First-principles data

[GGA-PBEsol] VFeSb (vanadium iron antimonide) (F-43m, no. 216), neutral iron vacancy, 24-atom supercell: mean radial displacement of the defect's first coordination shell (positive outward) = -0.039 Å, displacement d_max of the most displaced host atom = 0.156 Å
[GGA-PBE] hexagonal close-packed nickel, (11-20) face, 3.7 Å thin film: spin polarization ratio near the Fermi energy = -79.18 %, maximum site-projected spin moment = 0.804 Bohr magnetons
[GGA-PBEsol] Co-Ti compound CoTi, (110) slab, roughly 12 Å in thickness, outermost Ti sites occupied by Ga (remark: doubtful): electronic density of states near the Fermi level (within about 0.2 eV) = 0.808 states/eV per atom, spin polarization ratio near the Fermi energy = 14.35 %
[GGA-PBE] MgPbSeTe (R3m, no. 160), neutral selenium vacancy, 28-atom supercell: mean radial displacement of the defect's first coordination shell (positive outward) = 0.366 Å, displacement d_max of the most displaced host atom = 0.396 Å
[PBE+D3(BJ)] HfTaPtSe6 (hafnium tantalum platinum selenide) (Cm, no. 8), two-dimensional crystal, 1 monolayer: enthalpy of formation = -0.64 eV/atom
[r2SCAN+D3(BJ)] NbW3Te8 (Pm), neutral Te vacancy (site 8 of 8), 24-atom cell: mean radial displacement of the defect's first coordination shell (positive outward) = 0.150 Å, displacement d_max of the most displaced host atom = 0.224 Å
[HSEsol] MgHf2O5 (Cmcm), (010) surface, 10.3 Å film: calculated band gap = 5.05 eV
[r2SCAN+rVV10] Bi2GeSe2Te2 (R3m, no. 160), two-dimensional crystal, 2 layers thick (remark: doubtful): vacuum work function = 6.12 eV